monoclinic TiWSi2 in P21/m by r2SCAN => bulk resistivity at room temperature 93.7 μΩ-cm
ZrTa3C4 in Cmmm by PBEsol => bulk resistivity at room temperature 17.5 μΩ-cm
TaMoZn4 in F-43m by PBEsol => bulk resistivity at room temperature 34.7 μΩ-cm
tetragonal Mo2H in I41/amd by r2SCAN (remark: doubtful) => bulk resistivity at room temperature 88.1 μΩ-cm
tetragonal CuPd2Pt in P4/mmm by r2SCAN => bulk resistivity at room temperature 6.6 μΩ-cm
orthorhombic ZnNb2Ti3 in Cmmm, fixed Ti3Mo2Zn cell by PBEsol (remark: doubtful) => bulk resistivity at room temperature 60.0 μΩ-cm
orthorhombic MoWSiGe3 in Amm2 by PBEsol => bulk resistivity at room temperature 23.1 μΩ-cm
δ-SnAu by r2SCAN => bulk resistivity at room temperature 11.9 μΩ-cm; vs lab value: resistivity = 8 μΩ cm (298 K)
orthorhombic TiHfSi2 in Amm2 by PBEsol => bulk resistivity at room temperature 14.2 μΩ-cm
Ca2Pd2Ag in Immm by r2SCAN => bulk resistivity at room temperature 7.2 μΩ-cm
cubic AgPdZrMg in F-43m by PBEsol => bulk resistivity at room temperature 40.9 μΩ-cm
TiNb2Sb in Ama2 by PBEsol (remark: doubtful) => bulk resistivity at room temperature 118.0 μΩ-cm
cubic Ag in Fm-3m by r2SCAN => bulk resistivity at room temperature 1.8 μΩ-cm; vs lab value: resistivity = 1.59 μΩ cm (DC)
rhombohedral Mg2BaLi2Si2 in R-3m by PBEsol (remark: doubtful) => bulk resistivity at room temperature 69.9 μΩ-cm
hexagonal TiHfAsP in P-6m2 by r2SCAN => bulk resistivity at room temperature 36.5 μΩ-cm
hexagonal IrTiSi in P-62m by PBEsol (remark: doubtful) => bulk resistivity at room temperature 159.9 μΩ-cm
hexagonal Pt6MoTa in P-6m2 by r2SCAN => bulk resistivity at room temperature 27.7 μΩ-cm
rhombohedral YLaPS in R3m by PBEsol => bulk resistivity at room temperature 15.1 μΩ-cm
monoclinic TiZr3Si4 in Pm by r2SCAN => bulk resistivity at room temperature 21.8 μΩ-cm
orthorhombic MoVP2 in Pmc21, 2:2 superlattice by r2SCAN => bulk resistivity at room temperature 21.9 μΩ-cm
rhombohedral Zr2CSn in R-3m, fixed Ti2CSn cell by PBEsol => bulk resistivity at room temperature 12.3 μΩ-cm
trigonal Ga2V3HfC2 in P3m1 by r2SCAN => bulk resistivity at room temperature 46.9 μΩ-cm
ScAgZn2 in Fm-3m by PBEsol => bulk resistivity at room temperature 21.0 μΩ-cm
Ru2Cu in R32 by PBEsol => bulk resistivity at room temperature 85.4 μΩ-cm